Simulation summary

- TiGaO₃ (space group R3c, no. 161): rVV10 density of states within about 0.4 eV of the Fermi level 0.580 states/eV per atom, spin polarisation near the Fermi level 91.83 %, largest spin moment on one atom 0.884 μB
- FrOsF₆ (space group R-3, no. 148), (11-20) facet, thickness t = 4.0 Å: DFT (PBEsol) largest spin moment on one atom 1.583 μB
- PbSnSSe (space group Cm, no. 8), (010) facet, thickness t = 4.2 Å: DFT-LDA ionization potential 5.3 eV
- wurtzite indium nitride (space group P6₃mc, no. 186), Ta substituting for In, substitution level 1/18: MACE-MPA-0 (machine-learned potential) substitution energy -1.6 eV
- HfCo₂P₂ (space group P-3m1, no. 164): DFT (PBEsol) (remark: without LO-TO splitting) highest zone-center phonon frequency 420 cm⁻¹
- In2Ga2Se3Te (space group Pm): r2SCAN+D3(BJ)-ATM mean electron effective mass 0.13 electron masses
- Cs₂Li₃GaO₄ (space group Ibam, no. 72), neutral Ga on the Li site (site 1 of 2), calculated in a cell of 40 atoms: DFT (r2SCAN) mean outward shift of the defect site's first shell of neighbours 0.202 Å, largest shift of a host atom 0.751 Å
- NbCo₄Al₅ (space group P4/mmm, no. 123), neutral Nb vacancy, 40-atom cell, μi = μi(pure element): DFT (PBEsol) formation energy 1.9 eV